First-principles data

We ran r2SCAN on r2SCAN+rVV10 geometries on an O atom (bonded to Mo) of intact adsorbed MoOCl4 on bare monoclinic HfO2(-111) (coverage 0.76 per nm²) and found that its Bader charge of O (ground state) is -0.69 e.